Task: estimate the rev-vdW-DF2 result for an ordered monolayer of the phosphonic acid C18H39O3P (R-PO(OH)2 → RPO3H* + H*, R = octadecyl, H* on a surface anion) on clean rutile GeO$_{2}$(110) slab (coverage 4.2 molecules nm⁻², 3 per surface cell) (remark: sensitive to the slab's thickness; not every molecule is bonded to the surface; protons moved, so the layer isn't quite the equation's product).
Answer: number of gauche bonds in the tails 0 per cell, mean number of bonds to the surface 1.33 per molecule and mean bond length from the molecule's O to the surface's Ge 1.97 Å

Q: What does r²SCAN give for Tl dopant on the Si lattice site at the Shockley partial with 90° between its line and Burgers vector in Si in Fd$\bar{3}$m (Burgers vector 1/6⟨112⟩, line along ⟨110⟩, glide plane (111), core structure: glide set, with the double-period reconstruction, one defect per 15.4 Å of line) (remark: this method missed its lab check)?
A: The binding energy to the dislocation (positive if they attract, Fermi level 0.07 eV above the valence band) is 0.74 eV and the binding energy to the dislocation (positive if they attract, Fermi level 0.59 eV above the valence band) is 0.77 eV.

Task: estimate the r²SCAN result for ZnTe (F-43m) with Sb on 3.12% of the Te sites (5.6×10²⁰ cm⁻³) (periodic array of neutral dopants, at the undoped r2SCAN+rVV10 lattice, no spin-orbit coupling) (remark: the same calculation in HSE06 missed its lab check).
Answer: calculated change in the band gap on doping (between the host-like band edges) -0.089 eV

Q: What does r²SCAN+rVV10 give for Mg+Ge co-substituted AlN in the zinc blende structure (cation site fractions: Mg 4.17%, Ge 4.17%) (cell and ions relaxed to zero stress, single Al$_{44}$Mg$_{2}$Ge$_{2}$N$_{48}$ SQS cell) (remark: not checked against measurements)?
A: The lattice constant a is 4.380 Å.